Calculated properties

Q: What does r2SCAN give for a Si-for-Ga substitution (next to 4 Sb) in ordered Ga0.75Al0.25As0.25Sb0.75 in #25 (1 in 12)?
A: The unit-cell edge length a is 4.263 angstrom, the b is 8.560 angstrom, the c-axis length is 6.023 angstrom, the mean dopant–neighbour distance over the 4 closest atoms is 2.614 angstrom and the relative variation of the volume per atom is 0.573 %.

Task: estimate the r2SCAN+D3(BJ) result for Ga2Te5 in C2/m.
Answer: unit-cell edge length a 13.38 angstrom, b 4.172 angstrom and c-axis length 9.969 angstrom

Task: estimate the r2SCAN result for Hf substituting for Nb (15-fold site) in Nb5AlSn2 in C2/c (1 in 20) (remark: doubtful: the cells may differ in a second way, such as a distortion that only some of them made, so their differences needn't come from the stated change).
Answer: unit-cell edge length a 11.92 angstrom, b 10.71 angstrom and c-axis length 5.197 angstrom

Q: What does PBEsol give for orthorhombic LaGaO3 in #62?
A: The unit-cell edge length a is 5.497 angstrom, the b is 7.767 angstrom, the c-axis length is 5.500 angstrom, the mass per unit volume is 7.259 g/cc, the average nearest-neighbor distance ⟨dNN⟩ is 2.063 angstrom and the average bond length from Ga to its 6 closest atoms is 1.982 angstrom.
When LaGaO3 (Pnma) is measured, a = 3.875 Å (perovskite, on the paper's own axes) and the density is 7.208 g/cm³ (perovskite, from unit-cell volume).